First-principles data

DFT (r2SCAN) run on Ta2VCo2Ru [C2/m] finished: lowest zone-centre optic mode frequency (negative when imaginary) = 83.17 1/cm
PET-OMat-S (machine-learned potential) run on tetragonal Sr2SiO4 [I4/mmm] finished: lowest zone-centre optic mode frequency (negative when imaginary) = 144.9 1/cm, κ_l,avg (300 K) = 8.021 W/m·K, lattice thermal conductivity κ_⊥ (normal to c) at 300 K = 8.868 W/m·K, lattice thermal conductivity parallel to c (300 K) = 6.327 W/m·K, directionally averaged lattice thermal conductivity at 300 K without isotope scattering = 8.045 W/m·K
DFT (PBEsol) run on orthorhombic TiTa3Si2 [Fmm2], +1.5% biaxial strain in the (001) plane, other dimensions held finished: lowest zone-centre optic mode frequency (negative when imaginary) = 106.9 1/cm
DFT (r2SCAN) run on trigonal CdZn3SSe3 [P3m1] finished: lowest zone-centre optic mode frequency (negative when imaginary) = 33.78 1/cm, ε_∞ (isotropic average) = 6.162, mean long-wavelength refractive index = 2.482
PET-OMat-S (machine-learned potential) run on orthorhombic Cu2InGaO4 [Pmma] finished: lowest zone-centre optic mode frequency (negative when imaginary) = 40.80 1/cm, κ_l,avg (300 K) = 9.247 W/m·K, directionally averaged lattice thermal conductivity at 300 K without isotope scattering = 9.303 W/m·K
DFT (PBEsol) run on rhombohedral Sc2In2N [R-3m] finished: lowest zone-centre optic mode frequency (negative when imaginary) = 47.87 1/cm
DFT (PBEsol) run on orthorhombic AgTlSSe [I212121] finished: lowest zone-centre optic mode frequency (negative when imaginary) = 24.27 1/cm
DFT (PBEsol) run on Pb3SnSe3Te [R3m], -2% biaxial strain in the (0001) plane finished: lowest zone-centre optic mode frequency (negative when imaginary) = 40.37 1/cm
DFT (PBEsol) run on rhombohedral Sr7CaN4 [R3m] finished: lowest zone-centre optic mode frequency (negative when imaginary) = 89.32 1/cm
DFT (r2SCAN) run on trigonal Ga3Al5P8 [P3m1] finished: lowest zone-centre optic mode frequency (negative when imaginary) = 44.11 1/cm, κ_l,avg (300 K) = 47.66 W/m·K, lattice thermal conductivity κ_⊥ (normal to c) at 300 K = 55.62 W/m·K, lattice thermal conductivity parallel to c (300 K) = 31.75 W/m·K, directionally averaged lattice thermal conductivity at 300 K without isotope scattering = 48.53 W/m·K
hybrid DFT (HSE06) run on tetragonal Ti3Cu [P4/mmm] finished: lowest zone-centre optic mode frequency (negative when imaginary) = 146.4 1/cm
hybrid DFT (HSE06) run on monoclinic KLa2NbO6 [C2/m] finished: lowest zone-centre optic mode frequency (negative when imaginary) = 91.59 1/cm
PET-OMAD-S (machine-learned potential) run on orthorhombic HfTiC2 [Pmmn] finished: lowest zone-centre optic mode frequency (negative when imaginary) = 141.4 1/cm
DFT (PBEsol) run on Ge3Si2C3 [Fmm2] finished: lowest zone-centre optic mode frequency (negative when imaginary) = 163.2 1/cm
SevenNet-0 (machine-learned potential) run on cubic LuAu5 [F-43m] finished: lowest zone-centre optic mode frequency (negative when imaginary) = -44.45 1/cm
rVV10 run on LaFI2 [P63/mmc] finished: lowest zone-centre optic mode frequency (negative when imaginary) = 17.68 1/cm